DFT results

MgZn2STeSe [C2]
functional: PET-MAD-S 1.6 (machine-learned potential)
shear modulus (Hill average): 24.89 GPa
Young's modulus (Hill average): 64.73 GPa
highest zone-centre vibration of the computed cell: 335.9 cm⁻¹
energy of mixing from MgZn2SSe2 and MgZn2STe2 in the Imm2 structure: 8.053 meV/atom
Poisson's ratio (Hill average): 0.301
longitudinal speed of sound in a polycrystal: 4.442 km/s

rhombohedral Ca₂GeI₆ [R3̄m, #166]
functional: DFT-LDA
calculated band gap: 1.89 eV

monoclinic Al₄N₃P [Cm, #8], shear strain of +0.75% between the [010] and [100] directions
functional: hybrid DFT (HSE06)
lowest optical phonon at the zone centre (negative if imaginary): 156.1 cm⁻¹

orthorhombic La₂IrNi₂ [Immm, #71]
functional: PET-OMat-S (machine-learned potential)
shear modulus (Hill average): 20.95 GPa
Young's modulus (Hill average): 58.54 GPa
Poisson's ratio (Hill average): 0.397
longitudinal speed of sound in a polycrystal: 3.542 km/s
transverse speed of sound in a polycrystal: 1.463 km/s
elastic Debye temperature: 181.8 K

tetragonal Zr₂PdSb₃ [P4̄m2, #115], under biaxial strain of +1.5% in the (001) plane
functional: hybrid DFT (HSE06)
density of states within about 0.2 eV of the Fermi level: 0.405 states/eV per atom
energy relative to the unstrained cell: 5.740 meV/atom
mean in-plane stress, positive in tension: 2.604 GPa

tetragonal Ti₂Co₃Al [P4/mmm, #123]
functional: DFT (r2SCAN)
elastic constant C13: 112.0 GPa
elastic constant C33: 297.9 GPa
elastic constant C44: 104.9 GPa
largest spin moment on one atom: 1.325 μB
Poisson's ratio (Hill average): 0.260
longitudinal speed of sound in a polycrystal: 6.776 km/s

tetragonal Co₂MnFe [P4/mmm, #123]
functional: DFT (PBEsol)
remark: doubtful
energy of mixing from CoFe and CoMn in the Pm-3m structure: -2.641 meV/atom

tetragonal NiZnAs [P4/nmm, #129]
functional: GAM
volume: 14.9 Å³ per atom

monoclinic Rb₂TlInO₄ [P2/m, #10], under biaxial strain of +1% in the (010) plane
functional: WC
calculated smallest direct gap: 1.311 eV

monoclinic HfTaIr₂ [Pm, #6]
functional: SevenNet-l3i5 (machine-learned potential)
remark: without LO-TO splitting
top optical phonon: 152 cm⁻¹

FrAgF5 [C2/m]
functional: DFT (PBEsol)
density of states within about 0.2 eV of the Fermi level: 0.073 states/eV per atom

monoclinic Zn₃BiI₃ [Pm, #6], with the lattice vectors of Zn₃SbI₃
functional: DD-r²SCANH
calculated smallest direct gap: 1.527 eV